Computed values

| Formula | Symmetry | Method | Remark | Result |
|---|---|---|---|---|
| AlMoO4 | Cmmm | r2SCAN+U | without scattering by spins | lattice thermal conductivity along a at 300 K by the Boltzmann equation in r2SCAN+U 23.33 W/(m K); lattice thermal conductivity along b at 300 K by the Boltzmann equation in r2SCAN+U 18.24 W/(m K); lattice thermal conductivity along c at 300 K by the Boltzmann equation in r2SCAN+U 23.87 W/(m K); lattice thermal conductivity in its best direction at 300 K by the Boltzmann equation in r2SCAN+U 23.87 W/(m K); mean lattice thermal conductivity with one isotope of each element at 300 K by the Boltzmann equation in r2SCAN+U 22.48 W/(m K) |
| Zn2W3O8 | R-3m | r2SCAN+U | - | lattice thermal conductivity along a at 300 K by the Boltzmann equation in r2SCAN+U 12.70 W/(m K); lattice thermal conductivity along b at 300 K by the Boltzmann equation in r2SCAN+U 12.70 W/(m K); lattice thermal conductivity along c at 300 K by the Boltzmann equation in r2SCAN+U 3.89 W/(m K); lattice thermal conductivity in its best direction at 300 K by the Boltzmann equation in r2SCAN+U 12.70 W/(m K); free path beyond which half of the heat is carried at 300 K by the Boltzmann equation in r2SCAN+U 57.1 nm; mean lattice thermal conductivity with one isotope of each element at 300 K by the Boltzmann equation in r2SCAN+U 9.90 W/(m K) |
| barium tungsten oxide (BaW<sub>2</sub>O<sub>6</sub>) | C2/m | r2SCAN+U | without scattering by spins | lattice thermal conductivity along a at 300 K by the Boltzmann equation in r2SCAN+U 4.01 W/(m K); lattice thermal conductivity along b at 300 K by the Boltzmann equation in r2SCAN+U 4.38 W/(m K); lattice thermal conductivity along c at 300 K by the Boltzmann equation in r2SCAN+U 2.21 W/(m K); lattice thermal conductivity in its best direction at 300 K by the Boltzmann equation in r2SCAN+U 4.38 W/(m K); mean lattice thermal conductivity with one isotope of each element at 300 K by the Boltzmann equation in r2SCAN+U 3.55 W/(m K) |
| CoAlB2O6 | C2/c | r2SCAN+U | - | lattice thermal conductivity along a at 300 K by the Boltzmann equation in r2SCAN+U 46.10 W/(m K); lattice thermal conductivity along b at 300 K by the Boltzmann equation in r2SCAN+U 49.61 W/(m K); lattice thermal conductivity along c at 300 K by the Boltzmann equation in r2SCAN+U 63.37 W/(m K); lattice thermal conductivity in its best direction at 300 K by the Boltzmann equation in r2SCAN+U 67.58 W/(m K); free path beyond which half of the heat is carried at 300 K by the Boltzmann equation in r2SCAN+U 119.9 nm; mean lattice thermal conductivity with one isotope of each element at 300 K by the Boltzmann equation in r2SCAN+U 54.34 W/(m K) |
| silver titanium oxide (Ag<sub>2</sub>TiO<sub>3</sub>) | P6<sub>3</sub>cm | r2SCAN+U | - | lattice thermal conductivity along a at 300 K by the Boltzmann equation in r2SCAN+U 1.91 W/(m K); lattice thermal conductivity along b at 300 K by the Boltzmann equation in r2SCAN+U 1.91 W/(m K); lattice thermal conductivity along c at 300 K by the Boltzmann equation in r2SCAN+U 2.04 W/(m K); lattice thermal conductivity in its best direction at 300 K by the Boltzmann equation in r2SCAN+U 2.04 W/(m K); free path beyond which half of the heat is carried at 300 K by the Boltzmann equation in r2SCAN+U 3.2 nm; mean lattice thermal conductivity with one isotope of each element at 300 K by the Boltzmann equation in r2SCAN+U 1.96 W/(m K) |
| hafnium vanadium oxide (HfV<sub>3</sub>O<sub>8</sub>) | Pc | r2SCAN+U | without scattering by spins | lattice thermal conductivity along a at 300 K by the Boltzmann equation in r2SCAN+U 2.76 W/(m K); lattice thermal conductivity along b at 300 K by the Boltzmann equation in r2SCAN+U 2.48 W/(m K); lattice thermal conductivity along c at 300 K by the Boltzmann equation in r2SCAN+U 2.94 W/(m K); lattice thermal conductivity in its best direction at 300 K by the Boltzmann equation in r2SCAN+U 3.11 W/(m K); mean lattice thermal conductivity with one isotope of each element at 300 K by the Boltzmann equation in r2SCAN+U 2.71 W/(m K) |
| sodium nickel oxide (NaNi<sub>2</sub>O<sub>4</sub>) | Imma | r2SCAN+U | without scattering by spins | lattice thermal conductivity along a at 300 K by the Boltzmann equation in r2SCAN+U 10.34 W/(m K); lattice thermal conductivity along b at 300 K by the Boltzmann equation in r2SCAN+U 5.93 W/(m K); lattice thermal conductivity along c at 300 K by the Boltzmann equation in r2SCAN+U 6.65 W/(m K); lattice thermal conductivity in its best direction at 300 K by the Boltzmann equation in r2SCAN+U 10.34 W/(m K); mean lattice thermal conductivity with one isotope of each element at 300 K by the Boltzmann equation in r2SCAN+U 7.69 W/(m K) |
| magnesium nickel oxide (MgNiO<sub>2</sub>) | I4<sub>1</sub>/amd | r2SCAN+U | without scattering by spins | lattice thermal conductivity along a at 300 K by the Boltzmann equation in r2SCAN+U 37.98 W/(m K); lattice thermal conductivity along b at 300 K by the Boltzmann equation in r2SCAN+U 37.98 W/(m K); lattice thermal conductivity along c at 300 K by the Boltzmann equation in r2SCAN+U 35.71 W/(m K); lattice thermal conductivity in its best direction at 300 K by the Boltzmann equation in r2SCAN+U 37.98 W/(m K); mean lattice thermal conductivity with one isotope of each element at 300 K by the Boltzmann equation in r2SCAN+U 38.28 W/(m K) |